Al3SbAs2 (No. 156), +6.75% shear strain between [11-20] and [1-100] | PET-OMat-S (machine-learned potential) | lowest q = 0 optical phonon frequency ν_opt (minus sign if imaginary) 49.89 1/cm
Ca6BiPbN2 (calcium bismuth lead nitride) (No. 225) | DFT (LDA) | lowest q = 0 optical phonon frequency ν_opt (minus sign if imaginary) 71.84 1/cm
CdI2-type HfS2 | PBE+D3(BJ) | lowest q = 0 optical phonon frequency ν_opt (minus sign if imaginary) 151.3 1/cm
WSiC2 (No. 186) | AM05 | lowest q = 0 optical phonon frequency ν_opt (minus sign if imaginary) 57.28 1/cm
L12 NbRu3, -2.4% biaxial strain in the (001) plane, other dimensions held | PBE+D3(BJ) | lowest q = 0 optical phonon frequency ν_opt (minus sign if imaginary) 163.2 1/cm
intermetallic AlGa (No. 123), at 8 GPa | MACE-MPA-0 (machine-learned potential) | lowest q = 0 optical phonon frequency ν_opt (minus sign if imaginary) 171.4 1/cm
AlB2N2P (No. 156) | DFT-PBE | lowest q = 0 optical phonon frequency ν_opt (minus sign if imaginary) 203.5 1/cm
intermetallic W3Pt2Al4 (No. 21) | MACE-MPA-0 (machine-learned potential) | lowest q = 0 optical phonon frequency ν_opt (minus sign if imaginary) -83.33 1/cm
CrTa3N4 (chromium tantalum nitride) (No. 166) | MACE-MPA-0 (machine-learned potential) | lowest q = 0 optical phonon frequency ν_opt (minus sign if imaginary) -49.70 1/cm
InGaSe2 (indium gallium selenide) (No. 186) | r2SCAN+rVV10 | lowest q = 0 optical phonon frequency ν_opt (minus sign if imaginary) 17.67 1/cm
CrW2CN2 (Amm2) | PET-OMat-S (machine-learned potential) | lowest q = 0 optical phonon frequency ν_opt (minus sign if imaginary) 76.24 1/cm
VN (P-6m2), on the lattice of NbN | DFT-PBE | lowest q = 0 optical phonon frequency ν_opt (minus sign if imaginary) 153.9 1/cm
half-Heusler YPtBi, +0.8% uniaxial strain along [001] | DFT (LDA) | lowest q = 0 optical phonon frequency ν_opt (minus sign if imaginary) 123.7 1/cm
In2PAs (No. 115) | DFT (r2SCAN) | lowest q = 0 optical phonon frequency ν_opt (minus sign if imaginary) 65.54 1/cm
C, freestanding sheet, +4% uniaxial strain in its plane, at right angles to a shortest lattice vector, other dimensions held | DFT-PBEsol | lowest q = 0 optical phonon frequency ν_opt (minus sign if imaginary) 874.8 1/cm
HfNbSi2 (hafnium niobium silicide) (No. 26) | PET-OMAD-S (machine-learned potential) | lowest q = 0 optical phonon frequency ν_opt (minus sign if imaginary) 111.8 1/cm